DFT results

stepped Si(001)-(2×1) with rebonded SB steps, Cl-terminated except at the reaction site, reaction CH3* + H* → CH4(g) (recombinative desorption) at two neighbouring rebonded atoms at a step's foot (Ge-CH3 and Ge-H), lateral cell area of 4.73 nm²
functional: HSE06-D3(BJ)//r2SCAN+rVV10
remark: not checked against measurements; a state with two lone dangling bonds may have a lower, spin-polarized form
net reaction energy to the desorbed, separated products: 1.47 eV
pre-desorption reaction energy (to adsorbed products): 1.24 eV
energy required to desorb the gaseous product: 0.23 eV

bare AlN(10-10), etch step *NH2 + *NH → *N + NH3(g) (NH3 forming from NH2 and a neighbouring NH; once the site has reacted with 3 HCl), 0.93 nm² cell
functional: r2SCAN+rVV10
remark: not checked against measurements; other bonds change too; the initial surface may have a lower form
ΔE to separated products, best site found: 3.56 eV

reaction cyclo[CH(SiI3)CHCHCHCH]* → cyclo[CH(SiI2)CHCHCHCH]* + I* on Si-terminated hexagonal MoSi2(10-11)
functional: RPBE//rev-vdW-DF2
remark: not checked against measurements; the surface itself rearranges
reaction energy at infinite separation of the adsorbed species: -0.31 eV

the reaction MoOBr4* → MoOBr3* + Br* on Si-terminated Mo3Si(110)
functional: r2SCAN+rVV10//rev-vdW-DF2
remark: this method puts whole depositions too far uphill
reaction energy at infinite separation of the adsorbed species: -0.71 eV

the reaction HCO* → CO* + H* on W(110)
functional: optB88-vdW//rev-vdW-DF2
remark: not checked against measurements
reaction energy at infinite separation of the adsorbed species: 0.01 eV

Cl loss from Ta(NH3)Cl4* to give Ta(NH3)Cl3* and Cl* on the N-terminated (10-11) facet of epsilon-TaN
functional: optB88-vdW//rev-vdW-DF2
remark: this method puts whole depositions too far uphill
reaction energy at infinite separation of the adsorbed species: -1.05 eV

surface reaction CH2CNCH2(a) → CH2CN(a) + CH2(a) over Si-terminated IrSi(011) (axes b < a < c)
functional: rev-vdW-DF2
remark: not checked against measurements
reaction energy at infinite separation of the adsorbed species: -0.33 eV

NH3* + I* -> NH2* + HI* step on the Al-terminated θ-CuAl2(001) slab
functional: RPBE//rev-vdW-DF2
remark: not checked against measurements
reaction energy at infinite separation of the adsorbed species: 1.08 eV

NH3* + F* -> NH2* + HF* on Al/Co-terminated CoAl (110)
functional: optB88-vdW//rev-vdW-DF2
remark: not checked against measurements
reaction energy at infinite separation of the adsorbed species: 0.96 eV

a-Si3N4 (NH2 areal density = 4.3 nm⁻², NH areal density = 4.3 nm⁻²), etch step (*N)2(*NH)SiF + HF(g) + H2O(g) → (*N)(*NH)SiF2 + *NH + H2O(g) (HF breaking the Si-N back bond (to *N), with H2O as the proton's relay), cleavage of the 1.78 Å bond of the Si initially coordinated by F at 1.61 Å and N at 1.70, 1.78 and 1.82 Å, cell area 1.16 nm²
functional: r2SCAN+rVV10
remark: not checked against measurements; its edge-sharing tetrahedra may be unusually reactive; one patch of a glass that a learned potential made; one site of one small amorphous model; the surface is metastable, as it has a lower form
ΣE(isolated products) − ΣE(isolated reactants): -1.28 eV
final-state energy relative to the separated reactants (products still adsorbed): -1.86 eV

bond-breaking step that turns adsorbed Al(C2H5)F2 into adsorbed Al(C2H5)F plus fluorine adatom on Al/Rh-terminated RhAl(110)
functional: r2SCAN+rVV10//rev-vdW-DF2
remark: this method puts whole depositions too far uphill
reaction energy at infinite separation of the adsorbed species: 0.64 eV

H/Al0.25Ga0.75N(0001), with the reaction site excluded from the H coverage, reaction Mg(C5H5)2(g) + NH2* → NH(MgC5H5)* + C5H6(g) (exchange with a surface group; the two bonds swap partners) at a surface Ga atom, three out of four top-layer atoms carry H, as does an Ga next to the site, 1.04 nm² simulation cell
functional: ωB97M-V//r2SCAN+rVV10
remark: not checked against measurements; one random arrangement of the alloy; the surface rearranged as it relaxed
energy change on going from the separated reactants to the separated products: 0.13 eV
reaction energy excluding product desorption (separated reactants to adsorbed products): -0.47 eV
energy required to desorb the gaseous product: 0.61 eV

the reaction (EtCp)* → cyclo[C(CHCH3)CHCHCHCH]* + H* on Ni/Si-terminated NiSi(111)
functional: rev-vdW-DF2
remark: not checked against measurements
reaction energy at infinite separation of the adsorbed species: 0.12 eV

reaction cyclo[C(CH2CH3)CH2CH2CHCH]* → EtCpH* + H* on Ru(0001), EtCpH: 1-ethylcyclopentadiene
functional: r2SCAN+rVV10//rev-vdW-DF2
remark: not checked against measurements
reaction energy at infinite separation of the adsorbed species: -0.46 eV

the reaction Mo(NH)F* + H* → Mo(NH)* + HF* on Mo/N-terminated β-Mo2N(001)
functional: optB88-vdW//rev-vdW-DF2
remark: this method puts whole depositions too far uphill; the program warned about an electronic state
reaction energy at infinite separation of the adsorbed species: 2.51 eV

amorphous HfO2 surface with an OH density of 6.7 nm⁻², reaction HfCl4 → HfCl3* + Cl* at a full inhibitor layer of hexanethiol (bound by HexSH + OH* → C6H13S* + H2O; 4.2 per nm²), less one molecule per cell,, slab cell with a surface area of 1.19 nm²
functional: HSE06-D3(BJ)//r2SCAN+rVV10
remark: not checked against measurements; one patch of a glass that a learned potential made
ΔE_rxn (separated reactants → adsorbed products): -1.54 eV